Relaxed structures from a DFT study of the reaction H2O* → OH* + H* on Mo(110) precovered with 2.3 (EtCp) per nm²

They can include metastable forms and reference structures, such as a clean host or a free molecule. Learned potentials proposed many of the starting structures, and made any amorphous part.

A slab (C28H36Mo100), relaxed in rev-vdW-DF2 with the first 50 atoms held:
164
Lattice="13.6343 0 0 -4.5448 12.8545 0 0 0 25" pbc="T T F"
Mo 0 0 6
Mo 2.727 0 6
Mo 5.454 0 6
Mo 8.181 0 6
Mo 10.907 0 6
Mo -0.909 2.571 6
Mo 1.818 2.571 6
Mo 4.545 2.571 6
Mo 7.272 2.571 6
Mo 9.998 2.571 6
Mo -1.818 5.142 6
Mo 0.909 5.142 6
Mo 3.636 5.142 6
Mo 6.363 5.142 6
Mo 9.089 5.142 6
Mo -2.727 7.713 6
Mo 0 7.713 6
Mo 2.727 7.713 6
Mo 5.454 7.713 6
Mo 8.181 7.713 6
Mo -3.636 10.284 6
Mo -0.909 10.284 6
Mo 1.818 10.284 6
Mo 4.545 10.284 6
Mo 7.272 10.284 6
Mo 0.909 1.286 8.226
Mo 3.636 1.286 8.226
Mo 6.363 1.286 8.226
Mo 9.089 1.286 8.226
Mo 11.816 1.286 8.226
Mo 0 3.856 8.226
Mo 2.727 3.856 8.226
Mo 5.454 3.856 8.226
Mo 8.181 3.856 8.226
Mo 10.907 3.856 8.226
Mo -0.909 6.427 8.226
Mo 1.818 6.427 8.226
Mo 4.545 6.427 8.226
Mo 7.272 6.427 8.226
Mo 9.999 6.427 8.226
Mo -1.818 8.998 8.226
Mo 0.909 8.998 8.226
Mo 3.636 8.998 8.226
Mo 6.363 8.998 8.226
Mo 9.089 8.998 8.226
Mo -2.727 11.569 8.226
Mo 0 11.569 8.226
Mo 2.727 11.569 8.226
Mo 5.454 11.569 8.226
Mo 8.181 11.569 8.226
Mo 0.03 0.004 10.443
Mo 2.744 0.007 10.448
Mo 8.193 0.006 10.429
Mo 4.54 2.566 10.437
Mo 12.697 2.558 10.447
Mo 11.822 5.111 10.446
Mo 6.379 5.169 10.447
Mo 0.006 7.697 10.409
Mo 8.206 7.725 10.43
Mo 1.811 10.259 10.445
Mo 7.269 10.263 10.439
Mo 1.797 2.597 10.461
Mo 7.255 2.587 10.479
Mo 9.972 2.571 10.454
Mo 3.659 5.122 10.479
Mo 0.906 5.152 10.465
Mo 9.104 5.151 10.457
Mo -2.712 7.699 10.479
Mo 2.747 7.688 10.47
Mo 5.446 7.729 10.47
Mo -0.933 10.284 10.466
Mo 4.527 10.299 10.471
Mo 9.986 10.289 10.461
Mo 0.933 12.84 10.469
Mo 6.378 12.848 10.475
Mo 3.673 1.269 12.529
Mo 6.375 1.283 12.542
Mo 6.346 9.037 12.547
Mo 0.878 1.214 12.635
Mo 9.115 1.299 12.56
Mo 11.834 1.27 12.592
Mo 2.727 3.796 12.57
Mo 1.835 6.356 12.589
Mo 7.293 6.418 12.594
Mo 10.014 6.406 12.595
Mo -1.808 8.998 12.572
Mo 0.932 9.01 12.585
Mo 9.142 9.007 12.591
Mo 5.456 11.58 12.571
Mo 0.016 3.791 12.749
Mo 5.433 3.835 12.741
Mo 8.164 3.885 12.709
Mo 10.938 3.891 12.653
Mo 4.592 6.438 12.723
Mo -0.887 6.469 12.673
Mo 3.58 8.981 12.724
Mo 0.034 11.519 12.705
Mo 8.139 11.533 12.673
Mo 2.76 11.609 12.719
Mo -2.662 11.596 12.784
C 13.246 0.206 14.534
C 11.485 5.368 14.533
C 1.134 0.134 14.648
C 7.448 5.285 14.637
C 0.212 5.511 14.579
C 6.247 6.195 14.639
C 2.014 9.278 14.635
C 0.767 10.13 14.621
C 9.353 10.797 14.612
C 6.916 3.897 14.727
C 12.068 3.96 14.65
C 5.06 5.307 14.736
C 3.157 10.224 14.746
C 1.229 11.535 14.722
C -1.02 6.326 14.784
C 8.179 11.683 14.791
C -0.102 4.085 14.852
C -3.037 11.57 14.877
C 2.669 11.584 14.933
H 2.803 2.983 15.038
C 5.47 3.923 14.952
H 1.171 5.915 14.961
H 9.291 9.753 14.967
H 12.711 1.012 15.064
H 10.561 5.594 15.088
H -2.175 8.908 15.104
H 6.293 9.605 15.119
H 1.689 0.896 15.206
H 7.503 3.092 15.186
H 11.54 3.189 15.224
H 4.112 5.663 15.158
H 6.29 7.102 15.249
H -0.086 9.811 15.225
H 4.107 9.924 15.197
H 0.6 12.322 15.157
H 8.299 5.571 15.264
H 2.013 8.377 15.258
H 7.392 0.741 15.621
H 5.041 1.942 15.648
H 0.438 3.503 15.602
H 4.375 12.731 15.565
H -2.326 11.274 15.652
H 6.287 12.093 15.689
C 3.311 12.614 15.828
C 4.795 2.984 15.925
C 7.163 11.449 15.885
C 3.284 3.145 16.028
C -1.051 7.26 15.971
H 10.45 7.741 15.976
H -0.094 7.806 16.004
C -2.207 8.248 15.995
C 6.723 10 16.064
H 7.563 9.347 16.343
H 3.001 4.149 16.382
H 2.854 2.411 16.727
H 5.954 9.915 16.848
H 7.596 11.804 16.844
H 5.238 3.153 16.928
H -1.081 6.644 16.894
H -2.171 8.889 16.89
C 3.163 12.269 17.317
H 3.648 11.308 17.548
H 2.102 12.184 17.597
H 8.169 0.189 17.949
